Computed values

r2SCAN+rVV10 predicts that AgCd₂AlSe₄ (space group I4̄2m, No. 121) has an electron DOS mass of 0.13 mₑ, a hole DOS mass of 2.64 mₑ, a smallest vertical gap to the next band up among states near the conduction band edge of 1.77 eV, an electron effective mass in the lightest direction of 0.14 mₑ, a heaviest principal electron mass of 0.14 mₑ and an abs(Ec↑ − Ec↓) of 0.00 eV. r2SCAN+rVV10 gives Sr₂FeSbO₆ (space group C2/m, No. 12) an electron DOS mass of 6.65 mₑ, a hole DOS mass of 2.06 mₑ, a smallest vertical gap to the next band up among states near the conduction band edge of 0.05 eV, an electron effective mass in the lightest direction of 3.03 mₑ, an abs(Ec↑ − Ec↓) of 0.00 eV and an energy of the next band above the CBM at the same k-point, relative to the CBM of 0.15 eV. r2SCAN+U+rVV10, without spin-orbit coupling, at 300 K gives NdCrO3 (space group Pnma) an electron DOS mass of 2.99 mₑ and a hole DOS mass of 7.24 mₑ. r2SCAN predicts that copper barium tin sulfide (BaCu₂SnS₄) (space group P3₁21, No. 152) has an electron DOS mass of 0.17 mₑ, a hole DOS mass of 1.42 mₑ, a smallest vertical gap to the next band up among states near the conduction band edge of 0.74 eV, an electron effective mass in the lightest direction of 0.18 mₑ, a heaviest principal electron mass of 0.20 mₑ and an abs(Ec↑ − Ec↓) of 0.00 eV. r2SCAN predicts that KHoS₂ (space group R3̄m, No. 166) has an electron DOS mass of 1.41 mₑ, a hole DOS mass of 1.72 mₑ, a smallest vertical gap to the next band up among states near the conduction band edge of 2.57 eV, an electron effective mass in the lightest direction of 0.50 mₑ, a heaviest principal electron mass of 0.74 mₑ and an abs(Ec↑ − Ec↓) of 0.00 eV. r2SCAN predicts that Cu₂GaAlSe₂S₂ (space group C2, No. 5) has an electron DOS mass of 0.18 mₑ, a hole DOS mass of 1.18 mₑ, a smallest vertical gap to the next band up among states near the conduction band edge of 0.89 eV, an electron effective mass in the lightest direction of 0.18 mₑ, a heaviest principal electron mass of 0.20 mₑ and an abs(Ec↑ − Ec↓) of 0.00 eV. r2SCAN, without spin-orbit coupling, at 300 K gives spinel ZnGa2O4 (space group Fd-3m) an electron DOS mass of 0.26 mₑ and a hole DOS mass of 13.14 mₑ. r2SCAN+rVV10 gives Rb₂SnO₂S (space group Cmcm, No. 63) an electron DOS mass of 0.39 mₑ, a hole DOS mass of 3.60 mₑ, a smallest vertical gap to the next band up among states near the conduction band edge of 2.26 eV, an electron effective mass in the lightest direction of 0.32 mₑ, a heaviest principal electron mass of 0.48 mₑ and an abs(Ec↑ − Ec↓) of 0.00 eV.